* HfTa2SiGe [Pmc21]: PBEsol longitudinal wave speed c<sub>L</sub> in a polycrystal 5.197 km s⁻¹, isotropic aggregate V<sub>S</sub> 3.022 km s⁻¹, elastic Debye temperature θ<sub>D</sub> 392.8 K
* CrMn2Ni5 [I4/mmm]: PBEsol (remark: doubtful) longitudinal wave speed c<sub>L</sub> in a polycrystal 6.264 km s⁻¹, isotropic aggregate V<sub>S</sub> 3.511 km s⁻¹, elastic Debye temperature θ<sub>D</sub> 524.7 K